Computed values

monoclinic Sr2AgAs2 (C2/m)
functional: r2SCAN+rVV10
mean Bader effective charge QB of Sr: 1.41 e
mean Bader effective charge QB of Ag: -0.31 e
mean Bader effective charge QB of As: -1.26 e